Computed values

Within time-dependent r2SCAN, orthorhombic Re2AlB [Cmcm] is found to have a TDDFT principal electron energy-loss peak position of 25.4 eV.